## a-InGaO (In:Ga = 1:2), O atom (bonded to 1 In and 2 Ga; 3.97 Å from the defect) at an O vacancy (charge +2; the missing O was bonded to 2 In and 1 Ga; nearest metals Ga at 2.1 Å, In at 2.2 Å, In at 2.4 Å, Ga at 2.9 Å and Ga at 3.4 Å)
r2SCAN meta-GGA results
remark: not checked against measurements; a learned potential made the glass; without the cell's charged background, about 0.2 eV higher per unit of positive charge; with the core hole its sign may differ
initial-state O 1s binding energy relative to the average for oxygen in the defect-free film: -0.09 eV
change in the atom's initial-state O 1s binding energy on introducing the defect: 0.07 eV